DFT results

SnO2 (space group C2221)
functional: r²SCAN
softest optical mode frequency at q = 0 (negative if unstable): -61.67 cm^-1

lithium orthotantalate (space group Pmn21)
functional: GGA-PBEsol
softest optical mode frequency at q = 0 (negative if unstable): 86.78 cm^-1
mean electronic dielectric constant ε_∞: 3.197
orientationally averaged refractive index in the long-wavelength limit: 1.788

MgAl2S2Se2 (space group R-3m), -2.4% biaxial strain in the (0001) plane
functional: MACE-MPA-0+D3(BJ) (machine-learned potential)
softest optical mode frequency at q = 0 (negative if unstable): 44.55 cm^-1

Fe1 Mn1 Pd9 Pt1 (space group P3m1)
functional: PET-OMat-S (machine-learned potential)
softest optical mode frequency at q = 0 (negative if unstable): 67.72 cm^-1

Se3 Te1 (space group P4/mmm)
functional: r²SCAN
softest optical mode frequency at q = 0 (negative if unstable): 63.07 cm^-1

magnesium selenide (space group P63mc)
functional: GGA-PBE
softest optical mode frequency at q = 0 (negative if unstable): 19.33 cm^-1
mean electronic dielectric constant ε_∞: 4.653
orientationally averaged refractive index in the long-wavelength limit: 2.157
double refraction (n_e − n_o): 0.002
observed: MgSe (rock salt, Fm-3m): electronic permittivity 5.9, refractive index 2.44 (at 589 nm)

Zn2 Zr1 (space group Fd-3m), lattice fixed to that of TaZn2
functional: MACE-MPA-0 (machine-learned potential)
softest optical mode frequency at q = 0 (negative if unstable): 135.9 cm^-1

Cu1 In2 Li1 Se4 (space group I-4), ε_biax = -3.6% in the (001) plane
functional: LDA
softest optical mode frequency at q = 0 (negative if unstable): 47.90 cm^-1

Ge1 Ir1 Ru1 Si1 (space group P4mm)
functional: GGA-PBEsol
softest optical mode frequency at q = 0 (negative if unstable): 52.23 cm^-1

PtCuAl (space group P3m1), at 9 GPa
functional: GGA-PBEsol
softest optical mode frequency at q = 0 (negative if unstable): 94.36 cm^-1

InN (space group F-43m), -1% biaxial strain in the (001) plane
functional: LDA
softest optical mode frequency at q = 0 (negative if unstable): 467.0 cm^-1

Al1 N2 Sc1 (space group P3m1)
functional: GGA-PBE
softest optical mode frequency at q = 0 (negative if unstable): 203.0 cm^-1
mean electronic dielectric constant ε_∞: 5.858
orientationally averaged refractive index in the long-wavelength limit: 2.420
double refraction (n_e − n_o): -0.008